crystal & system & method & remark & thermodynamic threshold (T = 0 K) [eV] \\
\hline
the gas-phase dissociative ionization e⁻ + MoO2(NH2)2 → MoO2(NH2)⁺ + NH2 + 2 e⁻ & - & ωB97M-V//ωB97X-D3(BJ) & not checked against measurements & 12.33 \\
the gas-phase dissociative electron attachment e⁻ + toluene → Ph⁻ + CH3 & - & PBE0-D3(BJ)//ωB97X-D3(BJ) & not checked against measurements & 3.38 \\
gas-phase dissociative electron attachment e⁻ + SiMe2(NEtMe) → SiMe2 + NEtMe⁻ & - & PBE0-D3(BJ)//ωB97X-D3(BJ) & not checked against measurements & 2.45 \\
gas-phase ion-pair formation e⁻ + MeNHNH2 → CH3NHNH⁺ + H⁻ + e⁻ & parent molecule: methylhydrazine & PBE0-D3(BJ)//ωB97X-D3(BJ) & not checked against measurements & 9.77 \\
gas-phase dissociative electron attachment e⁻ + Si(allyl)(OMe)3 → Si(allyl)(OMe)2⁻ (rearranged) + OCH3 & - & B2GP-PLYP-D3(BJ)//ωB97X-D3(BJ) & not checked against measurements & 3.97 \\
gas-phase electron-impact dissociative ionization CdH + e⁻ → H⁺ + Cd + 2e⁻ & - & PBE0-D3(BJ)//ωB97X-D3(BJ) & not checked against measurements & 14.40 \\
the gas-phase ion-pair formation e⁻ + AlMeEt → AlEt⁺ + CH3⁻ + e⁻ & - & PBE0-D3(BJ)//ωB97X-D3(BJ) & not checked against measurements & 9.42 \\
the gas-phase dissociative ionization e⁻ + Rh(CO)(PMe3) → Rh(PMe3)⁺ + CO + 2 e⁻ & - & B2GP-PLYP-D3(BJ)//ωB97X-D3(BJ) & not checked against measurements & 8.18 \\
loss of I⁻ from GaCl$_2$I on gas-phase electron attachment to leave neutral GaCl$_2$ & - & PBE0-D3(BJ)//ωB97X-D3(BJ) & not checked against measurements & -0.07 \\
dissociative ionization of gaseous HfF$_2$ into HfF + F⁺ + 2 e⁻ by electron impact & - & B2GP-PLYP-D3(BJ)//ωB97X-D3(BJ) & not checked against measurements; the spin-orbit correction may lower a closed shell slightly too much & 24.12 \\
gas-phase dissociative ionization e⁻ + OsMe → Os + CH3⁺ + 2 e⁻ & - & PBE0-D3(BJ)//ωB97X-D3(BJ) & not checked against measurements & 12.61 \\
CO⁺ + Co(CO)$_2$ + 2e⁻ fragmentation channel of gas-phase Co(CO)$_3$ under electron impact & - & CCSD(T)//ωB97X-D3(BJ) & not checked against measurements; some of this molecule's thresholds have a large triples correction; spin-contaminated & 15.23 \\